Computed values

With transition-state theory on ωB97M-V//r2SCAN+rVV10, we obtain for the reaction Ru(chd)(CO)2* + H2 → Ru(chd)(CO)(H2)* + CO on methylated amorphous SiO2 (a model of SiOCH), with 2.8 Si-CH3 and 1.4 OH per nm², carrying the product of Ru(chd)(CO)3 → Ru(chd)(CO)2* + CO (10 Pa gas pressure, 1.45 nm² cell) (remark: not checked against measurements; an approximate top, which may be no true saddle; an unconfirmed saddle; one patch of a glass that a learned potential made; the slab may have a lower form; with estimated vibrations) a common logarithm of the forward reaction rate coefficient (per second, from the adsorbed state) at 250 °C of -3.5. Calculations on the reaction N-H* + Hf(NO3)4 → N-Hf(NO3)3* + HNO3 at a full inhibitor layer of acetylacetone (enol) (bound by Hacac + NH2* → C5H7O2* + NH3; 3.4 per nm²) on amorphous Si3N4, surface groups: 4.3 NH2/nm² + 4.3 NH/nm² (10 Pa gas pressure, 1.16 nm² cell) with transition-state theory on rev-vdW-DF2//r2SCAN+rVV10 (remark: not checked against measurements; from a constrained structure, not a true saddle; its edge-sharing tetrahedra may be unusually reactive; one patch of a glass that a learned potential made; the slab has a lower form; with estimated vibrations) yield a common logarithm of the forward reaction rate coefficient (per second, from the adsorbed state) at 250 °C of -38.7. Calculations on the reaction Hf(NMe2)4 → HfC8H24N4(H)* (in which the surface's O-H bond parts, with what it took from the surface in brackets; Hf(NMe2)4 = tetrakis(dimethylamido)hafnium) at a full inhibitor layer of trimethoxy(propyl)silane (bound by Si(nPr)(OMe)3 + H* → SiC5H13O2* + CH4O; 2.5 per nm²), less one molecule per cell, on amorphous HfO2 with 6.7 OH/nm² (10 Pa gas pressure, 1.19 nm² cell) with transition-state theory on ωB97M-V//r2SCAN+rVV10 (remark: not checked against measurements; one patch of a glass that a learned potential made; with estimated vibrations) yield a common logarithm of the forward reaction rate coefficient (per second, from the adsorbed state) at 250 °C of 6.1. Calculations on the reaction [CHO2]* + MoCl5 → Cl* + [CHO2]MoCl4* at a full inhibitor layer of HCOOH (bound by HCOOH + OH* → CHO2* + H2O; 4.5 per nm²) on amorphous Al2O3 with 7.2 OH/nm² (10 Pa gas pressure, 1.11 nm² cell) with transition-state theory on optB88-vdW//r2SCAN+rVV10 (remark: not checked against measurements; an unconfirmed saddle; one patch of a glass that a learned potential made; the slab has a lower form; with estimated vibrations) yield a common logarithm of the forward reaction rate coefficient (per second, from the adsorbed state) at 400 °C of 3.4.